DFT results

Within r²SCAN, Rb4Mo5O15(SeO3)2·2H2O (space group C2) is found to have an electron occupation of the 4p subshell per selenium atom of 2.1, a normalized first moment of the occupied Se 4p projected density of states about the VBM of -4.73 eV, an electron occupation of the 2p subshell per oxygen atom of 4.8 and a normalized first moment of the occupied O 2p projected density of states about the VBM of -2.49 eV.
BiAl2As (space group I-42d) was studied in r²SCAN+rVV10, where its electron occupation of the 3p subshell per aluminum atom equals 1.8, its electron occupation of the 6s subshell per bismuth atom equals 1.5, its normalized first moment of the occupied Bi 6s projected density of states about the VBM equals -10.79 eV, its electron occupation of the 6p subshell per bismuth atom equals 3.6, its normalized first moment of the occupied Bi 6p projected density of states about the VBM equals -2.24 eV and its electron occupation of the 4s subshell per arsenic atom equals 1.4.
Within r²SCAN, Mg3EuSiN4 (space group I41/a) is found to have an electron occupation of the 5d subshell per europium atom of 1.1, a normalized first moment of the occupied Eu 5d projected density of states about the VBM of -4.77 eV, an electron occupation of the 4f subshell per europium atom of 6.9, a normalized first moment of the occupied Eu 4f projected density of states about the VBM of -0.20 eV, an electron occupation of the 3p subshell per silicon atom of 1.1 and a normalized first moment of the occupied Si 3p projected density of states about the VBM of -6.26 eV.
Within r²SCAN, Zn2NiCa8 (space group C2/m) is found to have an electron occupation of the 3d subshell per nickel atom of 9.2, an occupied Ni 3d band centre relative to EF of -1.52 eV, an electron occupation of the 3d subshell per zinc atom of 10 and an occupied Zn 3d band centre relative to EF of -7.27 eV.
Co2CeP2 (space group I4/mmm) was studied in r²SCAN, where its electron occupation of the 5d subshell per cerium atom equals 2.6, its electron occupation of the 4f subshell per cerium atom equals 1.1, its occupied Ce 4f band centre relative to EF equals -0.79 eV, its electron occupation of the 3d subshell per cobalt atom equals 7.9, its occupied Co 3d band centre relative to EF equals -2.31 eV and its electron occupation of the 3p subshell per phosphorus atom equals 3.5.
Within r²SCAN, Pb3U (space group Pm-3m) is found to have an electron occupation of the 6d subshell per uranium atom of 2.5, an occupied U 6d band centre relative to EF of -3.04 eV, an electron occupation of the 5f subshell per uranium atom of 3.1, an occupied U 5f band centre relative to EF of -1.02 eV, an electron occupation of the 6s subshell per lead atom of 1.6 and an occupied Pb 6s band centre relative to EF of -8.60 eV.
Pu2Ti2O7 (space group C2/m) was studied in r²SCAN+U, where its electron occupation of the 6d subshell per plutonium atom equals 1.1, its normalized first moment of the occupied Pu 6d projected density of states about the VBM equals -4.77 eV, its electron occupation of the 5f subshell per plutonium atom equals 5.2, its normalized first moment of the occupied Pu 5f projected density of states about the VBM equals -0.50 eV, its electron occupation of the 3d subshell per titanium atom equals 2.0 and its normalized first moment of the occupied Ti 3d projected density of states about the VBM equals -4.86 eV.
Within r²SCAN+rVV10, Tl2CsPBr6 (space group R3m) is found to have an electron occupation of the 4p subshell per bromine atom of 5.3 and a normalized first moment of the occupied Br 4p projected density of states about the VBM of -2.03 eV.
Within r²SCAN, CrAcO4Br (space group C2/m) is found to have an electron occupation of the 4p subshell per bromine atom of 5.3, a normalized first moment of the occupied Br 4p projected density of states about the VBM of -1.14 eV, an electron occupation of the 2p subshell per oxygen atom of 4.6 and a normalized first moment of the occupied O 2p projected density of states about the VBM of -3.70 eV.
Within r²SCAN, AuNiHf (space group Cmcm) is found to have an electron occupation of the 5d subshell per hafnium atom of 3.2, an occupied Hf 5d band centre relative to EF of -2.89 eV, an electron occupation of the 3d subshell per nickel atom of 8.9, an occupied Ni 3d band centre relative to EF of -1.62 eV, an electron occupation of the 5d subshell per gold atom of 9.5 and an occupied Au 5d band centre relative to EF of -5.64 eV.
Within r²SCAN, CaZn2Ge2 (space group I4/mmm) is found to have an electron occupation of the 3d subshell per zinc atom of 10, an occupied Zn 3d band centre relative to EF of -8.19 eV, an electron occupation of the 4s subshell per germanium atom of 1.6, an occupied Ge 4s band centre relative to EF of -9.43 eV, an electron occupation of the 4p subshell per germanium atom of 3.9 and an occupied Ge 4p band centre relative to EF of -3.63 eV.
NiBa4I3 (space group P2/c) was studied in r²SCAN+rVV10, where its electron occupation of the 5p subshell per barium atom equals 6.0, its normalized first moment of the occupied Ba 5p projected density of states about the VBM equals -14.44 eV, its electron occupation of the 3d subshell per nickel atom equals 9.1, its normalized first moment of the occupied Ni 3d projected density of states about the VBM equals -1.37 eV, its electron occupation of the 5p subshell per iodine atom equals 5.7 and its normalized first moment of the occupied I 5p projected density of states about the VBM equals -5.09 eV.